| Compound | Space group | Case | Functional | Result |
|---|---|---|---|---|
| Ag2AlTeSe4 | P1 | - | HISS | density of states within about 0.4 eV of the Fermi level 0.297 states/eV per atom |
| Ta3Nb13 | Amm2 | substitutional tungsten on the tantalum site (WTa) (next to 6 Nb and 2 Ta), site fraction 1/6 | DFT (r2SCAN) | density of states within about 0.4 eV of the Fermi level 1.305 states/eV per atom |
| CaCu2GaGe | Imm2 | neutral germanium-on-copper antisite (GeCu) (5-fold site), 25-atom host supercell | r2SCAN+SOC | density of states within about 0.4 eV of the Fermi level 0.312 states/eV per atom |
| YZr11 | P6/mmm | substitutional hafnium on the yttrium site (HfY), site fraction 1/4 | hybrid DFT (HSE06) | density of states within about 0.4 eV of the Fermi level 0.878 states/eV per atom |
| SrRu2GeAs | I4mm | - | SG4 | density of states within about 0.4 eV of the Fermi level 0.504 states/eV per atom |
| TiV2 | Fd-3m | substitutional tantalum on the titanium site (Ta(Ti)), site fraction 1/8 | DFT-PBEsol | density of states within about 0.4 eV of the Fermi level 2.016 states/eV per atom |
| Sr3In2Sn2 | Immm | - | r2SCAN+SOC | density of states within about 0.4 eV of the Fermi level 0.308 states/eV per atom |
| SrCa2YPt | P2/m | K substituting for Sr, 1 in 6 | DFT-PBEsol | density of states within about 0.4 eV of the Fermi level 0.764 states/eV per atom |
| Pt3Al | Pm-3m | Si substituting for Pt, 16.7% Si | hybrid DFT (HSE06) | density of states within about 0.4 eV of the Fermi level 0.291 states/eV per atom |
| cupric oxide | P42/mmc | substitutional phosphorus on the oxygen site (PO), 25% P doping | SCAN | density of states within about 0.4 eV of the Fermi level 0.304 states/eV per atom |
| NbVAu | Cmmm | - | HSE12 | density of states within about 0.4 eV of the Fermi level 0.422 states/eV per atom; shear modulus (Hill average) 69.60 GPa; Young's modulus (Hill average) 186.5 GPa; highest zone-centre vibration of the computed cell 299.4 cm⁻¹; Poisson's ratio (Hill average) 0.340; longitudinal speed of sound in a polycrystal 4.928 km/s |
| Ti2ZnN | P63/mmc | substitutional magnesium on the titanium site (MgTi), site fraction 1/16 | DFT (r2SCAN) | density of states within about 0.4 eV of the Fermi level 0.491 states/eV per atom |
| YbPd2Pt | P4/mmm | - | DFT-PBEsol | density of states within about 0.4 eV of the Fermi level 4.512 states/eV per atom; shear modulus (Hill average) 60.73 GPa; Young's modulus (Hill average) 161.4 GPa; energy of mixing from YbPt3 and YbPd3 in the Pm-3m structure -6.699 meV/atom; Poisson's ratio (Hill average) 0.329; longitudinal speed of sound in a polycrystal 4.029 km/s |
| 6R-tantalum disulfide | - | substitutional palladium on the tantalum site (PdTa) (site 1 of 2), site fraction 1/8 | r2SCAN+SOC | density of states within about 0.4 eV of the Fermi level 0.509 states/eV per atom |
| Nb4WC2N3 | P3m1 | substitutional silicon on the carbon site (SiC) (site 2 of 2), 12.5% Si doping | DFT (r2SCAN) | density of states within about 0.4 eV of the Fermi level 0.347 states/eV per atom |
| Ni10As2Te3Se | Amm2 | - | rev-vdW-DF2 | density of states within about 0.4 eV of the Fermi level 0.772 states/eV per atom; energy of mixing from Ni5AsTe2 and Ni5AsSe2 in the I4/mmm structure 0.350 meV/atom |